{"compound": "InGaAl₂Sb₄", "space_group": "Pm, monoclinic", "method": "PET-OMat-S (machine-learned potential)", "ΔHf [eV per atom]": -0.1}
{"compound": "LiAsO₃", "space_group": "R3̄c, rhombohedral", "method": "DFT (PBEsol)", "ΔHf [eV per atom]": -1.4}